Computed values

Crystal, Symmetry, Functional, Remark, Formation energy from the elements [eV per atom], observed
Ti₃GeO₈, Cmmm, MACE-MPA-0+D3(BJ) (machine-learned potential), -, -2.87, -
NiCuIn, P3m1, DFT (r2SCAN), doubtful: it includes the strain energy of another functional's geometry, -0.02, -
AuCuSn2, P-3m1, DFT (PBE), doubtful: it includes the strain energy of another functional's geometry, -0.03, -
WNbMo₂, Fm3̄m, MACE-MPA-0 (machine-learned potential), -, -0.10, -
WSiC₂, P4̄m2, DFT (PBEsol), -, 0.46, -
suredaite (PbSnS₃), -, DFT (PBEsol), doubtful: it includes the strain energy of another functional's geometry, -0.48, -
ordered Sc₀.₅In₀.₅N, R3̄m, DFT (PBE), doubtful: it includes the strain energy of another functional's geometry, -0.77, -
MnNiAlSn, F4̄3m, PET-OMat-S (machine-learned potential), -, 0.12, -
ordered In₀.₅Al₁.₅O₃, R3, vdW-DF, -, -2.71, -
MnPS₃, C2/m, rev-vdW-DF2, not the ground state, -0.45, -
Mg₁₀AlAs, Amm2, DFT (PBE), doubtful: it includes the strain energy of another functional's geometry, -0.03, -
AgSnF₆, P1̄, DFT (PBE), -, -1.93, -
Sr₈VGe₂O₁₄, C2, PBE+U, -, -2.95, -
Sn₃Pb₃C₄Ge₂, P3m1, MACE-MPA-0 (machine-learned potential), doubtful: it includes the strain energy of another functional's geometry, 0.89, -
Ge2VSbTe5, P3m1, DFT (LDA), doubtful: it includes the strain energy of another functional's geometry, -0.06, -
LaFeTe₃, Pm3̄m, PET-OMat-S (machine-learned potential), -, -0.46, -
HfTi3N4, P-6m2, MACE-MPA-0 (machine-learned potential), -, -1.72, -
Pb2ZnSe3, Immm, DFT (PBE), -, -0.47, -
Rb₂KNbO₈, I4̄2m, DFT (r2SCAN), -, -1.57, -
HfNb₃C₄, P4̄3m, PET-OMAD-S (machine-learned potential), -, -0.05, -
Mn₂PCl, Cm, MACE-MPA-0 (machine-learned potential), doubtful: it relaxed to a cell whose proportions differ from the given one's by over 8%, -0.45, -
SiC, Cm, DFT (PBEsol), doubtful: it includes the strain energy of another functional's geometry, 0.45, "SiC (β, cubic, F-43m): formation enthalpy -65.3 kJ/mol (298 K)"
CuAlOSe, R3m, PBE+D3(BJ), -, -0.83, -
Ti₃WSi₄, Pm, DFT (PBEsol), -, -0.64, -